| crystal | symmetry | system | functional | remark | result |
|---|---|---|---|---|---|
| NH2/H-terminated Si(100)-(2×1) (one of each per dimer, all NH2 on one side of the row) | - | etch step (*Si)2(*SiH)Si(NH2) + HCl(g) → (*Si)2(*SiH)SiCl + NH3(g) (HCl replacing NH2), cell area 1.18 nm² | r2SCAN+rVV10 | the saddle covers only a later part of the step | ZPE(TS) − ZPE(separated reactants) 0.15 eV |
| gaseous WOI2 | - | name: diiodooxotungsten | binary-encounter-Bethe (BEB) theory on G0W0 levels//ωB97X-D3(BJ) | not checked against measurements | electron-impact ionisation rate coefficient for Maxwellian electrons at kT = 2 eV 8e-16 m³/s; electron-impact ionisation rate coefficient for Maxwellian electrons at kT = 3 eV 5.8e-15 m³/s; electron-impact ionisation rate coefficient for Maxwellian electrons at kT = 5 eV 3.3e-14 m³/s; electron-impact ionisation rate coefficient for Maxwellian electrons at kT = 10 eV 1.5e-13 m³/s |
| cubic diindium trioxide | - | complex formed by a C-for-O substitution and a Ti-for-In substitution, charge +2, C1 symmetry, local vibrational mode: the 2nd highest of 2, mainly a stretch of Ti-C | PBEsol at r2SCAN's lattice | its lab check passed, but had no case like this | harmonic frequency ω 677 cm^-1 |
| hafnium zirconate | Pc | complex formed by a La-for-Zr substitution and a Ti-for-Hf substitution, polar orthorhombic phase, Hf and Zr in alternate (001) planes, charge -2, spin 1/2, about C1 symmetry, nucleus: La with 8 O at 2.21 to 2.83 Å, part of the defect, 3.58 Å from the atom with the most spin | DD-PBE0 on HSE06 geometries | - | spin density integrated over the atom's Voronoi cell 0.002 electrons |
| dissociation of adsorbed (CH3)2NNH2 into adsorbed N(CH3)2 and NH2 on Ir(111) with 1.9 ethylcyclopentadienyl (EtCp) per nm² already adsorbed | - | supercell area of 1.61 nm² | harmonic transition-state theory on r2SCAN+rVV10//rev-vdW-DF2 | the same calculation in rev-vdW-DF2 missed its lab check on clean surfaces' barriers; any barrier to entering the layer is left out; may be too fast, as any rise to the separated fragments isn't counted | log10(reaction probability per collision from the gas) at 300 °C, site blocking by the layer ignored 0.0 |
| amorphous ZrF4 | - | ligand transfer F* + Hhfac → hfac* + HF, which hands hfac to a top Zr atom (originally bonded to 6 F), 1.39 nm² supercell | ωB97M-V//r2SCAN+rVV10 | r2SCAN+rVV10 missed its lab check on barriers; one site of one small amorphous model; other bonds change too; the saddle may be that of another motion | highest overall barrier between any state and a later state, with the desorption step counted 1.24 eV |
| amorphous mixed oxide of indium, gallium and zinc in the atomic proportions 1:1:2 | - | Zn atom (neighbours O at 1.85, 1.87 and 1.96 Å; nearest metal Zn at 2.94 Å; 2.37 Å from the defect) at an O vacancy (charge +2; the missing O was bonded to 4 Zn; nearest metals Zn at 1.9 Å, Zn at 2.2 Å, Zn at 2.4 Å, Zn at 2.7 Å and Zn at 2.9 Å) | LAK ΔSCF on r2SCAN geometries | not checked against measurements; a learned potential made the glass; without the cell's charged background, about 0.2 eV higher per unit of positive charge | zinc 2p core-level binding energy minus its mean value in the film without defects 0.40 eV |
| amorphous HfSiO4 | - | reaction Si-O + HBr → Si-Br + H-O of one molecule with one Si-O bond, at one 1.61 Å bond picked for a low transition state, with the attacked Si bonded to 4 O, and the leaving O to 1 Si and 1 Hf at an angle of 109° to the bond | r2SCAN on r2SCAN+rVV10 geometries | not checked against measurements; a learned potential made the glass; other bonds change too; the search is unsure in glasses with a metal; the molecule is no longer intact at the start | energy of the unreacted molecule adjacent to the bond vs. the isolated molecule and guest-free glass 0.12 eV |
| polar orthorhombic hafnium(IV) oxide | Pca2_1 | complex formed by a Ti-for-Hf substitution and an interstitial H atom, charge 0, C1 symmetry, local vibrational mode: the highest of 3, mainly a stretch of O-H | PBEsol at r2SCAN's lattice | - | harmonic frequency ω 3431 cm^-1 |
| aqueous Mo-O scission with HF as the etching species (MoO2(OH)-OMoO2OH cluster for MoO3) | - | 3 added explicit waters, c(etchant) = 1 mol/L, via initial addition of the new group to the metal | ωB97M-V/C-PCM//B3LYP-D4 | this method missed its lab check; the change with temperature is unreliable; the metal has fewer neighbors than in many solids, so may react far more easily than its film; the metal may hold too few waters; ωB97M-V's barriers on metals are below measured ones; forms with a further bridge, which can be much lower, were left out | decadic logarithm of the Eyring–Polanyi rate per bond in s⁻¹ at 80 °C with etchant at 1 mol dm⁻³ 6.3 |
| amorphous mixed oxide of indium, gallium and zinc in the atomic proportions 10:1:1 | - | Ga atom (bonded to 5 O at 1.89 to 2.00 Å), quenched structure 6, no defects | DFT (r2SCAN) | such values missed their lab check; a learned potential made the glass | ⁷¹Ga quadrupolar coupling constant C_Q 23.5 MHz; quadrupolar asymmetry parameter ηQ 0.21 |
| amorphous In-Ga oxide (In:Ga = 1:5) | - | O atom (bonded to 1 In and 2 Ga; 1.44 Å from the defect) at an O vacancy holding one H (charge -1; as H on metal; the missing O was bonded to 3 Ga; nearest metals Ga at 1.7 Å, Ga at 1.8 Å, Ga at 2.2 Å, In at 3.2 Å and Ga at 3.4 Å) | DFT (r2SCAN) | such values missed their lab check; a learned potential made the glass; metals trap two of the electrons, and in HSE06 such forms are almost never as stable as charge +1 | nuclear quadrupole coupling constant C_Q of ¹⁷O -5.46 MHz; quadrupolar asymmetry parameter ηQ 0.39 |
| slab model of the tetragonal ZrO2 (110) surface (P42/nmc, free-standing, 6 cation layers) | - | Miller indices referred to a 3.6 × 3.6 × 5.2 Å cell, 2 HCl adsorbed per 26 Å² surface cell on each side | PBEsol on r2SCAN+rVV10 geometries | not checked against measurements; the bare film is only metastable; it may have no barrier to the lower form; only metastable | E_ads per HCl on the clean slab (negative if exothermic) -1.525 eV |
| β-trisilicon tetranitride | - | complex formed by a P-for-Si substitution and a P-for-Si substitution, net spin moment: 1 μB for charge -1, 0 μB for charge -2 | HISS | it has rearranged away from the named sites; one charge is never the lowest (negative U); this method missed its lab check | trap level Et − Ev (1-/2-) 4.88 eV; trap depth Ec − Et (1-/2-) 1.74 eV |
| Ge4Se3S | P-1 | Ru-for-Ge substitution, chemically ordered alloy, 2i lattice site, coordination shell of 1 S and 2 Se with mean radius 2.53 Å | DD-RSH-CAM | - | nearest-neighbour Ru–S distance, charge state 0 2.42 Å; distance of the Ru atom from the lattice site, charge 0 0.93 Å; nearest-neighbour Ru–S distance, charge state -1 2.44 Å; distance of the Ru atom from the lattice site, charge -1 0.92 Å; nearest-neighbour Ru–Ge distance, charge state -2 2.41 Å; distance of the Ru atom from the lattice site, charge -2 0.90 Å |
| dysprosium sesquioxide | Ia-3 | Ag-for-Dy substitution, 8a site, CN = 6 (O), d_avg = 2.28 Å | G0W0 from r2SCAN + r2SCAN relaxation energies | less sure for a partly filled d or f shell; the host's gap may be too narrow; not converged with the cell's size; not checked against measurements | trap level Et − Ev (1-/2-) 2.48 eV |
| hydroxylated α-cristobalite SiO2(101) (single silanols, 4.9 OH/nm²) | - | reaction Y-O-H* + TiCl4 → Y-O-TiCl3* + HCl (next cycle's ligand exchange; following O-H* + YCp3 → O-Y(C5H5)2* + CpH and then O-Y(C5H5)2* + H2O → O-Y(C5H5)(OH)* + CpH and then O-Y(C5H5)(OH)* + H2O → O-Y(OH)2* + CpH; the grafted Y is bonded to three O and one OH of the surface), cell area 1.63 nm² | HSE06-D3(BJ)//r2SCAN+rVV10 | a surface group had already gained or lost an atom, unlike in the equation; the starting fragment isn't quite the equation's | position of the reacted slab's lowest empty electronic state relative to E_vac after release of any product gas -3.34 eV |
| polar Pca2₁ phase of Hf0.5Zr0.5O2 with 12.5 cat.% Ti | - | (111) film, +2% biaxial strain, Hf14Zr14Ti4O64 SQS cell, homogeneous polarization switching via the tetragonal phase | r2SCAN+rVV10 | - | mean anion travel with respect to the cation sublattice 0.467 Å; effective charge of an anion over its travel -1.94 e |
| diamond-cubic germanium | - | complex formed by a P substitutional and the vacancy, net spin moment: 1 μB for charge 0, 0 μB for charge -1 | DD-r2SCAN | the spin is unsure; depends on the cell's size; such values missed their lab check | full width at half maximum of the emission band at 0 K for electron capture at charge 0 0.08 eV; emission FWHM at 0 K for hole capture in charge state -1 0.04 eV |
| gaseous SiClBrI2 | - | name: bromochlorodiiodosilane | G0W0@ωB97X-D3(BJ)//ωB97X-D3(BJ) | - | binding energy of occupied level 1 counted down from the HOMO, degenerate levels counted once 9.9 eV; binding energy of occupied level 2 counted down from the HOMO, degenerate levels counted once 10.2 eV; binding energy of occupied level 3 counted down from the HOMO, degenerate levels counted once 10.4 eV; binding energy of occupied level 4 counted down from the HOMO, degenerate levels counted once 10.8 eV; binding energy of occupied level 5 counted down from the HOMO, degenerate levels counted once 11.1 eV; binding energy of occupied level 6 counted down from the HOMO, degenerate levels counted once 11.5 eV |
| amorphous Al2O3 with 7.2 OH per nm² | - | surface O atom (bonded to 2 Al; 4.8 Å below the adsorbate-free surface's top heavy atom) beside the adsorbed product of the step O-H* + InMe3 → O-InMe2* + CH4, coverage 0.90 per nm² | HSE06 ΔSCF on r2SCAN+rVV10 geometries | its lab check passed, but had no case like this; one small patch, and a learned potential made the glass; the surface is metastable, as it has a lower form; the product may have lower forms | O 1s BE (vs. E_vac of the adsorbate-free surface, one-point calibration to experiment) 534.64 eV; O 1s core-level shift with respect to the substrate line -1.35 eV |
| periodic (111) heterostructure of alternating B1-phase MgO and ZnO layers | - | 3/1 cation-layer stacking, stress-free, R-3m symmetry, apc ≤ bpc ≤ cpc | r2SCAN+rVV10 | this method missed its lab check | soft TO mode frequency for E ∥ a 125 cm^-1; ω_soft (E ∥ b) 125 cm^-1; wavenumber of the soft transverse optical phonon polarised along c 125 cm^-1; Δε_soft/ε_ion along a 0.11; fractional soft-mode contribution to ε_ion along b 0.11; relative contribution of the soft mode to the lattice dielectric constant along c 0.11 |
| titanium disilicide | Cmcm | Sn-for-Ti substitution, chemical-potential range limited by precipitation of the pure elements or by vacancies forming spontaneously, without other compounds as competing phases | RPBE on r2SCAN geometries | not checked against measurements | defect formation energy of dissolved Sn, Ti-rich chemical potentials, bulk Sn reference 5.56 eV; defect formation energy of dissolved Sn, Si-rich chemical potentials, bulk Sn reference 4.18 eV |
| C3≡Si• dangling bond near the SiO2/4H-SiC polar-face interfaces, model 3 | - | 0.6 Å into the 4H-SiC from interface 1, the Si face, (0001), of 4H-SiC against SiO2, total charge -1, reaction: Si-H + H in a bond of the channel → bare Si + H2 | HISS | one path at one site in one model; the bonds that change differ from those named; the same calculation in HSE06 missed its lab check | forward activation energy 1.78 eV; energy of the transition state relative to the final state 1.01 eV; total-energy change from initial to final state 0.77 eV |